First-principles data

Crystal & Symmetry & System & Theory & Remark & Lowest resonance frequency of phonon scattering from scattering phase shifts, sharp and broad resonances alike [THz] \\
\hline
rutile tin dioxide & P42/mnm, no. 136 & F atom occupying an O lattice site, charge +1 & PBEsol (partly with r2SCAN force constants) + T-matrix & not checked against measurements; the defect's scattering is probably a little low; a charged defect's resonance can depend on the cell's size & 6.0 \\